orthorhombic BaPtH4 (Immm) by r²SCAN → density ρ 6.54 g/cm³, E_coh 3.49 eV/atom
tetragonal Zr2Zn(110) (I4/mmm) by r²SCAN → surface formation energy 1.72 J m⁻²
orthorhombic Zr4ZnGa3 (Pmm2) by r²SCAN → compression modulus 120 GPa
monoclinic C4S2F12 (P21/c) by r2SCAN+D4 → formation energy from the elements -1.38 eV/atom
RbNa2P (Fm-3m), (111) surface by r2SCAN+rVV10 → surface formation energy 0.35 J m⁻²
rhombohedral HgCdTeSe (R3m) by r2SCAN+rVV10 → density ρ 6.83 g/cm³, decomposition energy (negative if stable) 41 meV atom⁻¹, E_coh 2.22 eV/atom
BaHf(PO4)2 (C2/m) by HSE → calculated minimum direct band gap 6.96 eV
chalcopyrite MgSnAs2 by HSE → calculated minimum direct band gap 1.24 eV
Na2La2PtO6 (C2) by r²SCAN → formation energy from the elements -2.40 eV/atom
rhombohedral HgCdSeS (R3m) by r2SCAN+rVV10 → compression modulus 58 GPa
tetragonal Ti2CoNi (P4/mmm) by r²SCAN → net magnetic moment μ 0.00 Bohr magnetons per atom
monoclinic Cu2B2SeS3(210) (C2) by r²SCAN → surface formation energy 0.44 J m⁻²
monoclinic Fe2BiO (P21/m) by HSE → calculated band gap Eg 0.00 eV
orthorhombic Ti3ZnO (Cmcm) by r²SCAN → calculated band gap Eg 0.00 eV
orthorhombic KNa2BO3 (Pmmn) by diffusion Monte Carlo on cohesion (with LDA's fixed nodes) → DMC cohesive energy 4.68 eV/atom
tetragonal La2Ni4GeP3 (P4mm) by r²SCAN → compression modulus 107 GPa